{"compound": "SbTe2", "space_group": "P-3m1, No. 164", "method": "r2SCAN+D4", "calculated density [g/cm^3]": 6.49, "signed distance to the hull of all other phases (positive above) [meV/atom]": 68, "density of states at the Fermi level [per eV per atom]": 0.68}
{"compound": "Li4HgGe2O7", "space_group": "Cc, No. 9", "method": "r2SCAN", "modulus of rigidity (G) [GPa]": 33, "Young's modulus [GPa]": 86}
{"compound": "K2Pd2Se", "space_group": "I4/mmm, No. 139", "method": "r2SCAN", "volume per atom [Å³ per atom]": 25.9}
{"compound": "ScMo3", "space_group": "P3m1, No. 156", "system": "(01-12)-oriented surface", "method": "r2SCAN", "surface energy σ [J/m2]": 2.45}
{"compound": "Mn9Pd10Ge8", "space_group": "R3, No. 146", "method": "r2SCAN", "K0 [GPa]": 128}
{"compound": "NaLiSr4BiAsTe2", "space_group": "Pmmn, No. 59", "method": "r2SCAN+rVV10", "modulus of rigidity (G) [GPa]": 23, "Young's modulus [GPa]": 56}
{"compound": "RbGdO2", "space_group": "R-3m, No. 166", "method": "r2SCAN", "calculated density [g/cm^3]": 6.44, "signed distance to the hull of all other phases (positive above) [meV/atom]": -113, "crystal binding energy relative to isolated atoms [eV atom⁻¹]": 5.48}
{"compound": "Tl2In3Re5O20", "space_group": "C2/c, No. 15", "method": "r2SCAN", "K0 [GPa]": 21}